DFT results

Calculations on P for Si in plane 4 (site 1, with 4 Si as neighbours) at a contact of amorphous Hf0.50Si0.50 on Si, sample 3 with HSE06 + SOC yield a segregation energy from the bulk of -0.4 eV and a shift of the electron barrier of -0.396 eV.

With r²SCAN, we obtain for substitutional B on Si site 7 (4 Ti, 2 Ge and 2 Si neighbors) in the amorphous Ti0.33(Si,Ge)0.67 contact layer on Si0.5Ge0.5 (sample 4) a volume added by the dopant of -5.34 Å³, an energy left once the dopant is taken out of 0.0018 eV and a volume change left once the dopant is taken out, in size of 0.23 Å³.

Calculations on the Ge-site In impurity in the amorphous overlayer of the Ti0.50(Si,Ge)0.50/Si0.5Ge0.5 contact (wide sample #4, site #15, neighbors Ti ×5, Ge ×2, Si ×2) with r2SCAN (VASP, unrelaxed, k points: 3, spin orbit: False) yield a segregation energy from the bulk of -0.29 eV and a shift of the electron barrier of 0.003 eV.

With r2SCAN (our DFT code, on a learned potential's structure, mesh ang: 32), we obtain for a Σ5(310) GB in Mo with O substituted at the compressed site a segregation energy per defect of -2.32 eV.

Calculations on Se_Si at the a-Ti0.50Si0.50/Si contact (plane 5, site 8, 4 Si neighbours, wide sample 1) with HSE06 (VASP, unrelaxed) yield a segregation energy from the bulk of -0.27 eV and a shift of the electron barrier of -0.474 eV.

With PET-MAD (a learned potential, unrelaxed), we obtain for an amorphous Ti0.33(Si,Ge)0.67 contact to Si0.5Ge0.5 with P replacing Ge at film site 3 (neighbors: 4 Ti + 2 Si, sample 3) a segregation energy from the bulk of -0.64 eV.

Calculations on Ge diffusion via the Si¹⁺-Si²⁺-O path at the Si(110)/SiO2 interface (model C, entry site 38, d(Si-Si) = 2.36 Å, ∠Si-O-Si = 139°) with HSE06 (CP2K, on a learned potential's structure) yield a migration barrier of 0 eV.

Calculations on atomic oxygen on a -2% strained Nb(110) surface with the mean of r2SCAN and BEEF-vdW yield a O adsorption energy from 1/2 to 1 ML of -3.69 eV and an energy of swapping the top two layers under oxygen of 0.00 eV/atom.

With kinetic Monte Carlo on BEEF-vdW (VASP), we obtain for the O adlayer formed by exposing a monolayer of Rh on Ir(111) to 30 langmuir of O2 at 200 K an oxygen coverage of 0.49 ML.

Calculations on As_Si at the a-Ti0.50Si0.50/Si contact (plane 4, site 6, 4 Si neighbours, wide sample 6) with r2SCAN (VASP, unrelaxed, k points: 3) yield a segregation energy from the bulk of -0.42 eV and a shift of the electron barrier of -0.405 eV.

With HSE06 (our DFT code, unrelaxed, spin orbit: False), we obtain for Sn for Si in plane 1 (site 1, with 3 Ti and 3 Si as neighbours) at a contact of amorphous Ti0.50Si0.50 on Si, sample 11 a segregation energy from the bulk of -0.48 eV and a shift of the electron barrier of -0.002 eV.

Calculations on a Σ9(221) grain boundary in Cu with S at interstitial site 3 with r2SCAN (our DFT code, on a learned potential's structure, mesh ang: 28, transmission mesh ang: 130) yield a specific resistance of 0.771 fΩ m².

With LDA (CP2K, on a learned potential's structure), we obtain for a (10-13) grain boundary in Ru with C in hole 1 a specific resistance of 0.379 fΩ m².

Calculations on a single molecule of (HO)3Si-OCH3 with CCSD(T) at the basis limit yield a Si-O bond energy of 5.488 eV, a reaction energy with an F atom of -1.703 eV and a reaction energy with a CF radical of -3.343 eV.

With r2SCAN (our DFT code, on a learned potential's structure, grain ang: 15, mesh ang: 32, relaxed ang: 10), we obtain for a Σ5(310) boundary in molybdenum with C in interstice 1, O in interstice 2 and another C replacing the tightly packed host atom a segregation energy per defect of -1.87 eV.

Calculations on an atom of carbon migrating along Si(0)–Si(II)–O at the model A (001) Si–SiO2 interface (entry 38, 2.34 Å Si–Si bond, 143° Si–O–Si angle) with PET-MAD (a learned potential) yield a migration barrier of 3.75 eV.

With RPA (VASP, free layers: 3, layers: 6), we obtain for atomic oxygen on a -2% strained Hf(0001) surface a O adsorption energy from 1/2 to 1 ML of -5.10 eV.

With r2SCAN (our DFT code, on a learned potential's structure, mesh ang: 32), we obtain for a Σ3(112) grain boundary in W with F in hole 1 and Si in hole 3 and S for its tight atom, in a 3-fold cell a segregation energy per defect of -0.21 eV.

With r2SCAN (our DFT code, on a learned potential's structure), we obtain for a Σ5(310) molybdenum grain boundary (3-fold cell) with nitrogen segregated to interstitial site 1 and sulfur to both the spacious and tight substitutional sites a specific resistance of 1.146 fΩ m².

Calculations on a Σ5(310) grain boundary in W with C in hole 1 with r2SCAN (our DFT code, on a learned potential's structure, mesh ang: 24) yield a segregation energy per defect of -2.72 eV and a boundary energy of -0.35 J/m².

With the mean of r2SCAN and BEEF-vdW, we obtain for the monolayer Pd/Au(111) surface with adsorbed oxygen a O adsorption energy at 1/4 ML of -1.31 eV, a O adsorption energy from 1/4 to 1/2 ML of -0.96 eV, a O adsorption energy from 1/2 to 1 ML of 0.28 eV, a change in work function at 1/4 ML of 0.52 eV, a upright O vibration at 1/4 ML of 381 cm⁻¹ and an energy of swapping the top two layers under oxygen of 0.32 eV/atom.

Calculations on the Sn-for-Ge substitution at site 3 in plane 1 of the a-Ti0.62(Si,Ge)0.38-on-Si0.5Ge0.5 contact (coordination 3 Ti + 1 Ge + 2 Si, sample 3) with r²SCAN yield a volume added by the dopant of 5.27 Å³, an energy left once the dopant is taken out of 0.00018 eV and a volume change left once the dopant is taken out, in size of 0.077 Å³.

Calculations on the Si hop via Si(0)–Si(III)–O at the (110) Si/SiO2 boundary (model G, entry no. 7: r_Si–Si = 2.42 Å, θ_Si–O–Si = 128°) strained by -3.0% with r2SCAN (VASP, relaxed, force limit: 0.06, test path: True) yield a migration barrier of 1.55 eV.

Calculations on the insertion of Al(CH3) into FH2Si-Cl with CCSD(T) at the basis limit yield an insertion barrier of 20.56 kJ/mol and a reaction energy of -162.22 kJ/mol.